With r2SCAN, we obtain for a Ga atom (bonded to 5 O at 1.87 to 2.02 Å) in amorphous Ga2O3 (defect-free, quenched sample 7) (remark: such values missed their lab check; a learned potential made the glass) a ⁷¹Ga QCC (C_Q) of -11.3 MHz and a quadrupole asymmetry parameter η of 0.45.